compound  symmetry  functional  ΔH<sub>f</sub> [eV atom⁻¹]  expt.
trigonal Li<sub>2</sub>Be<sub>7</sub>Nb<sub>2</sub>O<sub>11</sub>  P3m1  DFT (r2SCAN)  -2.8  -
Cs2TlBiSe3  P-1  r²SCAN+rVV10  -0.9  -
tetragonal Ce<sub>4</sub>NiSb<sub>4</sub>  I-42m  DFT (r2SCAN)  -1.2  -
Si2C  I-42d  DFT (r2SCAN)  0.1  -
tetragonal Ni<sub>4</sub>Zn<sub>2</sub>GaGe  P4/mmm  DFT (r2SCAN)  -0.3  -
Hf3As2  Pnma  DFT (r2SCAN)  -1.0  -
trigonal RbAgIn<sub>2</sub>O<sub>4</sub>  P-3m1  DFT (r2SCAN)  -1.5  -
orthorhombic CaTi<sub>2</sub>Ta<sub>4</sub>N<sub>10</sub>  Amm2  DFT (r2SCAN)  -1.4  -
orthorhombic Sm<sub>2</sub>Mg<sub>2</sub>NiCuBi<sub>4</sub>  Pmm2  HSE06+D3  -0.6  -
Ge2W8Se13S16  P-1  r²SCAN+rVV10  -0.6  -
monoclinic Sc<sub>4</sub>Zr<sub>2</sub>Nb<sub>4</sub>GeC<sub>8</sub>  P2/m  revTPSS  -0.8  -
TlGeTa2Te2  P63/mmc  r²SCAN+rVV10  -0.2  -
Mg8FeMo15O32  R-3m  r²SCAN+U  -2.2  -
orthorhombic TlAl<sub>7</sub>Cr<sub>8</sub>Sb<sub>8</sub>O<sub>48</sub>  Cmm2  r²SCAN+U  -2.2  -
BaAg3ZnTa3O12  R-3  DFT (r2SCAN)  -2.1  -
SrPbAl4O2(BO3)4  P-1, triclinic  DFT (r2SCAN)  -2.8  -
trigonal Sc<sub>5</sub>Hf<sub>2</sub>Cd<sub>2</sub>B<sub>12</sub>  P-3m1  DFT (r2SCAN)  -0.8  -
monoclinic TlSr<sub>2</sub>La<sub>4</sub>Hf<sub>10</sub>Se<sub>6</sub>S<sub>20</sub>  C2/m  DFT (r2SCAN)  -2.0  -
tetragonal Be<sub>4</sub>ZrN<sub>4</sub>  P4/nbm  DFT (r2SCAN)  -1.2  -
rhombohedral PbTiO<sub>3</sub>  R-3  DFT (r2SCAN)  -2.5  PbTiO3 (tetragonal, P4mm): formation enthalpy = -1145.2 kJ/mol (298 K)
triclinic SrSb<sub>3</sub>S<sub>3</sub>Br<sub>5</sub>  P1  r²SCAN+rVV10  -0.9  -
Ni9CdInSnN3  Amm2  DFT (r2SCAN)  -0.1  -
orthorhombic InAlP<sub>2</sub>  Pmc2<sub>1</sub>  hybrid DFT (HSE06)  -0.5  -
rhombohedral La<sub>12</sub>GaSn<sub>2</sub>VO<sub>24</sub>  R-3  DFT (r2SCAN)  -3.2  -